First-principles data

Ni₄ZrAs₂ (P4₂/mnm); DFT (PBE) (remark: doubtful: it includes the strain energy of another functional's geometry); ΔEf -0.5 eV per atom
SnGe₇ (R3m); DFT (PBEsol); mean density of states in a window of roughly ±0.4 eV centred on EF 0.074 states/eV per atom
RbC₂N₃, (100) film, about 9 Å thick, with As for the outermost N; DFT (LDA); E_vac − E_VBM 4.8 eV
Al₂Ru₄NbTi (P4/mmm); SCAN (remark: doubtful); mean density of states in a window of roughly ±0.4 eV centred on EF 0.447 states/eV per atom
reidite (ZrSiO₄), neutral vacancy on the zirconium sublattice (VZr), 24-atom cell, from the pure elements; PET-OMat-S (machine-learned potential); energy of formation 16.3 eV
Al₂SeS (P6̄m2), neutral vacancy on the selenium sublattice (VSe), 32-atom cell, from the pure elements; PBE+D3(BJ); energy of formation 3.1 eV
(112̄0)-oriented NiRu₂ surface (P3̄m1), 5.3 Å film; AM05; surface energy γ 3.2 J m-2
(112̄0)-oriented ZrHfC₂ surface (R3̄m), 6.6 Å film; DFT (LDA) (remark: doubtful); mean density of states in a window of roughly ±0.2 eV centred on EF 0.238 states/eV per atom
CoRh (Pmmn); SevenNet-0 (machine-learned potential) (remark: without LO-TO splitting); ω_max(Γ) 251 cm^-1
(101̄1)-oriented Sn₄As₃ surface (R3̄m), 3.5 Å film; DFT (PBEsol); work function 4.4 eV
GeSb₂Se₄ (R3m), sheet, 1 layer; rev-vdW-DF2; ΔEf -0.2 eV per atom
(100)-oriented MoTiC surface (I4̄m2), 6.3 Å film; DFT (r2SCAN); mean density of states in a window of roughly ±0.2 eV centred on EF 0.683 states/eV per atom
(010)-oriented MoW₂ surface (Fmmm), 8.9 Å film; DFT (LDA); work function 4.7 eV
Zr3S4Se2 (C2/m), sheet, 2 layers; PBE+D3(BJ); E_vac − E_VBM 5.9 eV
Pt₅PdFeMn (Amm2); DFT (PBE); ΔEf -0.3 eV per atom
Sn4Ge7Si (P3m1), neutral Si-on-Ge antisite (site 7 of 7), 36-atom cell; DFT (PBEsol); mean density of states in a window of roughly ±0.4 eV centred on EF 0.152 states/eV per atom